HfO$_{2}$($\bar{1}$11) (monoclinic, hydroxylated, terminal OH 2.3/nm², bridging OH 2.3/nm²), reaction Ru(dmbd)(CO)3 → Ru(dmbd)(CO)2* + CO (Ru(dmbd)(CO)3 = tricarbonyl(2,3-dimethylbutadiene)ruthenium), 1.31 nm² surface unit cell
functional: rev-vdW-DF2//r²SCAN+rVV10
remark: not checked against measurements
reaction energy (from the separated reactants to the adsorbed products): -0.08 eV
reaction energy (from the separated reactants to the separated products): 0.48 eV
desorption energy of the gaseous product: 0.56 eV

clean TiN(100), reaction [C4H9S]* + GaMe3 → Me* + [C4H9S]GaMe2 (GaMe3 = trimethylgallium) at a full inhibitor layer of butanethiol (bound by BuSH → C4H9S* + ½ H2; 5.6 per nm²), less one molecule per cell,, 1.78 nm² surface unit cell
functional: rev-vdW-DF2//r²SCAN+rVV10
remark: not checked against measurements; in the adsorbed product the ligand only bridges to the surface; the reference layer relaxed to a lower form
reaction energy (from the separated reactants to the adsorbed products): 0.41 eV

clean Ge(100)-p(2×2) with buckled dimers, reaction PH2(tBu) → PH2* + tBu* (PH2(tBu) = (tert-butyl)phosphine), 1.28 nm² surface unit cell
functional: HSE06-D3(BJ)//r²SCAN+rVV10
remark: not checked against measurements
reaction energy (from the separated reactants to the adsorbed products): -1.80 eV

bare Ru(0001) slab, reaction RuO4 → RuO4* (between the inhibitors) at a full inhibitor layer of butanoic acid (bound by nPrCOOH → C4H7O2* + ½ H2; 6.3 per nm²), less one molecule per cell,, 1.57 nm² surface unit cell
functional: rev-vdW-DF2//r²SCAN+rVV10
remark: not checked against measurements; its electronic state is in doubt; the inhibitors move aside, over an unknown barrier
reaction energy (from the separated reactants to the adsorbed products): -3.95 eV

AlN(0001), with NH2 on three in four of the top Al atoms and NH3 on the rest, carrying the product of RuCpEt(CO)2 → Ru(C5H5)Et(CO)* + CO, reaction Ru(C5H5)Et(CO)* + H2 → RuH(C5H5)(CO)* + C2H6, 1.00 nm² cell
functional: rev-vdW-DF2//r²SCAN+rVV10
remark: not checked against measurements; the polar slab has an unscreened field; the precursor's own reaction is doubtful
reaction energy (from the separated reactants to the separated products): -0.89 eV

Cl-terminated Si(100)-(2×1), one Cl per surface dimer atom, reaction Hf(MeCp)2Me(OMe) → HfC13H17O(Cl)* + CH3* (in which the surface's Si-Cl bond parts, with what it took from the surface in brackets; Hf(MeCp)2Me(OMe) = methoxo(methyl)bis(methylcyclopentadienyl)hafnium), 1.18 nm² surface unit cell
functional: HSE06-D3(BJ)//r²SCAN+rVV10
remark: not checked against measurements; a product has no bond to the surface, and might desorb
reaction energy (from the separated reactants to the adsorbed products): -1.90 eV

bare W(110), reaction MoO2(acac)2 → MoO(acac)2* + O* (MoO2(acac)2 = bis(acetylacetonato)dioxomolybdenum) at a full inhibitor layer of butanethiol (bound by BuSH → C4H9S* + ½ H2; 6.1 per nm²), less one molecule per cell,, 1.48 nm² cell
functional: r²SCAN+rVV10
remark: not checked against measurements; the inhibitors move aside, over an unknown barrier; the reference layer relaxed to a lower form
reaction energy (from the separated reactants to the adsorbed products): 0.95 eV

amorphous WO$_{3}$, OH coverage 4.1 nm⁻² (native WOx model), reaction O-H* + MoO2Cl2 → O-MoO2Cl* + HCl at a full inhibitor layer of 3-hexyne (bound by hexyne + H* → C6H11*; 2.7 per nm²), less one molecule per cell,, 1.46 nm² surface unit cell
functional: r²SCAN+rVV10
remark: not checked against measurements; one patch of a glass that a learned potential made
reaction energy (from the separated reactants to the adsorbed products): -0.19 eV
reaction energy (from the separated reactants to the separated products): 0.17 eV